PtAl$_{4}$Sn (space group P4/mmm) by mBEEF → volume per atom 19.5 Å3/atom
CsTlTiCl$_{5}$Br (space group Imm2) by HSE06 → formation enthalpy -1.70 eV per atom
Sb$_{3}$PS$_{2}$Se$_{4}$ (space group Cm) by r²SCAN+D3(BJ) (remark: doubtful: it relaxed to a cell whose proportions differ from the given one's by over 8%) → frequency of the highest optical mode at Γ in the computed cell 467.7 cm⁻¹
LuWN$_{3}$ (space group P2$_{1}$/m) by LDA → calculated band-gap energy 1.12 eV